Computed values

tetragonal W2AlSb3 (space group P-4m2) was studied in optB88-vdW, where its volume equals 20.1 Å³ per atom.
Within AM05, triclinic Rb2Sb2STe2Se (space group P1) is found to have an E_f of -0.63 eV/atom.
monoclinic Au2HgSnSSe3 (space group Cm) (fixed Ag2HgSnSSe3 cell) was studied in GGA-PBEsol, where its softest optical mode frequency at q = 0 (negative if unstable) equals -29.02 cm-1.
Within HSE12s, cubic SnCoGe (space group F-43m) is found to have a computed bandgap of 0.00 eV.
Within GFN1-xTB (tight binding), tetragonal TiS (space group I41md) (remark: without LO-TO splitting) is found to have a highest phonon wavenumber at q = 0 (without LO–TO splitting) of 318 cm-1.
Within GGA-PBEsol, CrFeCoGa (space group F-43m) (on the lattice of CrFeCoSi) (remark: doubtful) is found to have a computed bandgap of 0.00 eV.
Within OFR2, orthorhombic La2RhGa (space group Amm2) is found to have a volume of 24.7 Å³ per atom.
Within r²SCAN, monoclinic Li2AlIrO4 (space group P2/m) (+1% (100) biaxial strain) (remark: without LO-TO splitting) is found to have a highest phonon wavenumber at q = 0 (without LO–TO splitting) of 614 cm-1.
Within PET-OMAD-S (machine-learned potential), rhombohedral Cd5SSeTe3 (space group R3m) (-1.6% axial strain in the [0001] direction) is found to have a softest optical mode frequency at q = 0 (negative if unstable) of 20.16 cm-1.
Cs2CaCd2S4 (space group C2/m) (-2.4% uniaxial strain along [100]) was studied in r²SCAN, where its energy difference ΔE with respect to the unstrained lattice equals 2.274 meV atom⁻¹ and its uniaxial stress σ (positive in tension) equals -1.055 GPa.
tetragonal Rb2KTeH (space group P4/mmm) was studied in WC (remark: without LO-TO splitting), where its highest phonon wavenumber at q = 0 (without LO–TO splitting) equals 685 cm-1.
orthorhombic C3Si2 (space group Imm2) was studied in HSE, where its volume equals 9.4 Å³ per atom.
Within r²SCAN, hexagonal ZrTiSi (space group P-62m) is found to have a cell length a of 7.028 Å, a lattice parameter c of 3.702 Å, a ρ of 5.259 g/cc, an average distance from each atom to its closest neighbor of 2.669 Å and a shortest Ti nearest-neighbor distance of 2.540 Å.
Within r²SCAN, orthorhombic Hf3Ti2In (space group Cmmm) (at 3 GPa) is found to have a cell length a of 4.309 Å, a b-axis length of 13.18 Å, a lattice parameter c of 4.190 Å, a ρ of 10.41 g/cc, an average distance from each atom to its closest neighbor of 2.970 Å and a distance from titanium to the closest atom in its first coordination shell of 2.952 Å.
Within HSE, Ba2OsBiO6 (space group R-3) (-1.5% uniaxial strain along [1-100]) (remark: not the ground state; doubtful: the cells may differ in a second way, such as a distortion that only some of them made, so their differences needn't come from the stated change; without LO-TO splitting) is found to have a highest phonon wavenumber at q = 0 (without LO–TO splitting) of 756 cm-1.
Within r²SCAN, CsB3S5 (space group P1) is found to have a conduction-band effective mass of 1.11 m_e.